Calculated properties

Calculations on a bismuth dopant on a tin site in TiSnS₃Se [P3m1] (1 in 4) with DFT (r2SCAN) (remark: doubtful: the moment doesn't fit the electron count, so bands are partly filled on this k-mesh) yield a total spin magnetic moment of the cell of 0.556 μ_B and a maximum local spin moment of 0.046 μ_B.

With DFT (PBEsol), we obtain for a neutral Ge vacancy in Ge3Si3N8 [P-6] (28-atom cell) a total spin magnetic moment of the cell of 3.946 μ_B and a maximum local spin moment of 0.573 μ_B.